[PBE0] MgV2O6 in C2/m: computed smallest direct gap = 4.816 eV